DD-RSH-CAM predicts that Gd on In's site in ZnInGaO4 (R3m) (remark: the carriers may be the host's own; a charge may not be stable) has a most positive stable charge state of 2 e. HSE06 hybrid DFT predicts that zirconium substituting for molybdenum in 3R-molybdenum(IV) sulfide (remark: a further charge may be stable) has a most positive stable charge state of 0.00 e and a minimum stable charge state of -2 e.